{"formula": "Si (Fd-3m) with Al on 3.12% of the Si sites (1.5×10²¹ cm⁻³)", "case": "periodic array of neutral dopants, at the undoped r2SCAN lattice, no spin-orbit coupling", "xc": "LAK on r2SCAN geometries", "remark": "not checked against measurements", "Fermi level below the valence band edge (undoped host with as many holes in jellium) [eV]": 0.390}
{"formula": "Si3Ge (P-4m2) with B on 0.694% of the Si sites (2.5×10²⁰ cm⁻³)", "case": "ordered alloy, periodic array of neutral dopants, site beside 4 Si, at the undoped r2SCAN lattice, site symmetry -42m, no spin-orbit coupling", "xc": "LAK on r2SCAN geometries", "remark": "not checked against measurements; another form is close in energy, and other methods may prefer it", "Fermi level below the valence band edge (undoped host with as many holes in rigid bands) [eV]": 0.143, "density of states at the Fermi level (undoped host with as many holes in rigid bands) [per eV per cm³]": 2.9e+21}
{"formula": "Ta-substituted 2H-WS2 (P63/mmc, 4.17% of W replaced, N_Ta = 7.7×10²⁰ cm⁻³)", "case": "neutral dopants periodically arranged in the layered bulk, cell fixed to the undoped r2SCAN+rVV10 one, spin-orbit interaction omitted", "xc": "HSE06 on r2SCAN+rVV10 geometries", "remark": "not checked against measurements", "Fermi level below the valence band edge (undoped host with as many holes in jellium) [eV]": 0.469}
{"formula": "Nb-substituted 2H-WS2 (P63/mmc, 2% of W replaced, N_Nb = 3.7×10²⁰ cm⁻³)", "case": "neutral dopants periodically arranged in the layered bulk, cell fixed to the undoped r2SCAN+rVV10 one, spin-orbit interaction omitted", "xc": "r2SCAN on r2SCAN+rVV10 geometries", "remark": "not checked against measurements", "Fermi level below the valence band edge [eV]": 0.249, "Fermi level below the conduction band edge [eV]": 1.373}